Within DD-RSH-CAM, interstitial W in InAlP2 (space group P-4m2) (remark: a lower state may be missing; this method missed its lab check on levels) is found to have a zero-phonon line for hole capture in charge state 0 of 1.37 eV, a Franck–Condon relaxation energy on hole trapping by the 0 charge state of 0.18 eV, a mean phonon energy of the q → q + 1 hole-capture transition with q = 0 of 31 meV, a lower bound on the Huang–Rhys factor S for hole capture in charge state 0 of 5.9, a classical activation energy for non-radiative capture of a hole by the defect with charge 0 of 1.91 eV and a luminescence peak if a centre of charge 0 captures a hole radiatively of 1.18 eV.